First-principles data

formula	symmetry	functional	result
PdHf2P2	P63/mmc	r2SCAN	bulk modulus 168 GPa
Ir2Rh4La	I4/mmm	r2SCAN	La 5d projected DOS at the Fermi level (states/eV per La atom) 0.36; La 4f projected DOS at the Fermi level (states/eV per La atom) 0.069; Rh 4d projected DOS at the Fermi level (states/eV per Rh atom) 1.46; Ir 5d projected DOS at the Fermi level (states/eV per Ir atom) 0.99
antiperovskite ZnMn3N	-	r2SCAN	ratio of absorption cross-section to particle volume for a small sphere suspended in water at wavelengths of 400 to 700 nm 16 μm²/μm³; ratio of absorption cross-section to particle volume for a small sphere suspended in water at wavelengths of 700 to 1350 nm 5.4 μm²/μm³
Ta2Ba4O9	C2/c	r2SCAN	formation energy -3.2 eV per atom
SnCu5	C2/m	r2SCAN	interband imaginary permittivity ε″ at 3 eV 9.6; interband imaginary permittivity ε″ at 5 eV 7.0
La2MgAu4Ga3	P-4m2	r2SCAN	interband imaginary permittivity ε″ at 3 eV 9.8; interband imaginary permittivity ε″ at 5 eV 8.1
Cu11Y6O24	P-1	r2SCAN	bulk modulus 156 GPa
(NH4)3P3O6N3H3·H2O	P21	r2SCAN+rVV10	closest O–H contact distance 0.98 Å; closest N–H contact distance 1.02 Å; closest P–O contact distance 1.50 Å